With HISS, we obtain for Ga on Si's site near the interface of amorphous SiO2 on amorphous InGaZnO4 (0.1 Å into the amorphous SiO2 from interface 1, at a site bonded to 4 O) (remark: one site in one model; shallow levels aren't counted) a thermodynamically stable charge state with EF at the valence band maximum of amorphous InGaZnO₄ of 1 e and a thermodynamically stable charge state for EF at the a-InGaZnO₄ CBM of -1 e.